Simulation summary

Within DFT (PBEsol), an orthorhombic In2PSb(110) slab (space group Amm2, #38) (t_film = 3.6 Å) is found to have an average nearest-neighbor distance of 2.662 angstrom, a geometric slab thickness excluding atomic radii of 2.780 angstrom and a minimum interatomic distance of 2.498 angstrom.
Within HISS, P_S in triclinic silver(II) sulphate (space group P-1, #2) (1 in every 6 substituted) is found to have a density of states N(E) averaged over approximately EF ± 0.4 eV of 0.245 states/eV per atom.